MgTiO3 in P-1, (100) surface, 10.0 Å film by HSE06 -> E_vac − E_VBM 6.54 eV
Zn₆CuHf₂ in P-3m1, neutral zinc vacancy defect, 27-atom cell, from the pure elements by r2SCAN -> formation energy 1.05 eV
Zn₄Mg₈Sr in I4/mmm by LDA -> density of states within about 0.4 eV of the Fermi energy 0.410 states/eV per atom
Zr3Nb5C4N4 in P1, neutral N vacancy (site 1 of 4), 32-atom cell, from the pure elements by PBEsol -> formation energy 2.60 eV
Pt₁₄CoMo in P4/mmm, neutral platinum vacancy defect (site 3 of 5), 32-atom cell by r2SCAN -> density of states within about 0.4 eV of the Fermi energy 1.105 states/eV per atom, DOS spin polarization near EF -4.25 %, largest local spin magnetic moment μ_spin 2.325 Bohr magnetons
Bi₄La₈SbTe₃ in R-3m, neutral bismuth vacancy defect (site 2 of 2), 32-atom cell, from the pure elements by PBEsol -> formation energy 3.29 eV
CsTiSe2 in C2/c by r2SCAN -> V/N 36.0 A^3/atom
InGaAl4As6 in Cm by r2SCAN -> orientationally averaged effective hole mass (harmonic average) 0.222 m_0
Ga₂RhRu₂Mn in C2/m by r2SCAN (remark: not the ground state) -> V/N 13.5 A^3/atom
MnCrV₃ in Cmcm by r2SCAN-L (remark: doubtful: it includes the strain energy of another functional's geometry) -> formation energy per atom -0.16 eV atom⁻¹
Sr3ScTi2O9 in P-3m1 by r2SCAN -> density of states within about 0.4 eV of the Fermi energy 0.417 states/eV per atom
LN-type zinc metastannate by optB86b-vdW -> computed largest eigenvalue gap in the neighborhood of the Fermi level 1.411 eV, computed HOMO-LUMO gap 1.411 eV [measured: band gap 3.4 eV]
Sn₂HfS₆ in C2/m, nanosheet, 1 layer by HSE06@PBE -> computed VBM–CBM gap 1.94 eV
Ge₅Si₂ in Cm, neutral silicon vacancy defect (site 1 of 4), 42-atom cell, Ge-rich by PBEsol (remark: doubtful) -> formation energy 2.62 eV
ordered CaBr₁.₅Cl₀.₅ in Pm, bismuth dopant on a calcium site (next to 5 Br and 1 Cl), 1 in 8 by r2SCAN -> a 6.413 Å, b 4.331 Å, c lattice constant 6.962 Å, mean distance between the dopant and its 6 nearest neighbours 3.129 Å, change in cell volume per atom 1.167 %
RuWV₄(100) surface in Cmmm, 10.5 Å film by r2SCAN -> surface formation energy 3.10 J/m^2
AlNi₄Y₂Si₃ in C222, germanium dopant on a silicon site (4-fold site), 1 in 9 by r2SCAN+SOC (remark: doubtful: it includes the strain energy of another functional's geometry) -> ΔE_sub 0.31 eV
Mo4GaS8 in F-43m, Se substituting for S (3-fold site), 12.5% Se by rSCAN -> DOS spin polarization near EF -34.59 %, largest local spin magnetic moment μ_spin 0.261 Bohr magnetons
Sn₄NiPd(101) surface in P4/mmm, 14.6 Å film by r2SCAN -> workfunction 4.31 eV
AlCuV(001) surface in P4/nmm, 8.4 Å film by PBEsol -> surface formation energy 1.90 J/m^2
Mg4Pd3Au in R-3m, neutral Mg vacancy (14-fold site), 32-atom cell, from the pure elements by PBEsol -> formation energy 2.51 eV
CsC₈ (cesium graphite) in P6/mmm, (10-10) surface, 12.9 Å film by PBEsol -> density of states within about 0.2 eV of the Fermi energy 0.522 states/eV per atom
MnTiSc₂Si₂(001) surface in P-4m2, 21.1 Å film by PET-OMat-S (machine-learned potential) -> surface formation energy 0.86 J/m^2
Au8Ge in I4/mmm, (110) surface, 6.2 Å film by PBEsol -> workfunction 5.25 eV